Computed values

formula; symmetry; system; functional; largest atomic spin magnetic moment [Bohr magnetons]
rubidium chromium selenide (RbCrSe2); R-3m; (11-20) facet, film 3.8 angstroms in thickness; optB88-vdW; 3.052
EuFCl; P4/nmm; (100) facet, film 10.1 angstroms in thickness; DFT-PBEsol; 6.802